{"compound": "cubic caesium tin bromide", "space_group": "Pm-3m, no. 221", "system": "(001)-plane biaxial strain: +2.4%, cell clamped out of plane", "method": "PBEsol", "CBM effective mass [m_e]": 0.11}